Compound	Symmetry	Method	Shear sound speed (polycrystalline) [km/s]	Debye temperature from elastic wave velocities [K]
Ag4Hg2Sn2Se3STe4	Cm	PET-OMAD-S (machine-learned potential)	1.387	150.6
Hf4Co2SnSb	P-1	PET-OMat-S (machine-learned potential)	2.011	248.8